DFT results

With DFT-r2SCAN, we obtain for Hf3Si2 on InAlAs2(001) an interface energy of 0.37 J/m².
With DFT-r2SCAN, we obtain for a Ru2Si/silicon (110) Schottky junction, with interfacial N an interface energy of -0.58 J/m².
With DFT-r2SCAN, we obtain for HfSi on BAs(001) an interface energy of 0.85 J/m².
With DFT-r2SCAN, we obtain for a gadolinium monosilicide/silicon (001) Schottky junction, with interfacial H an interface energy of 0.66 J/m².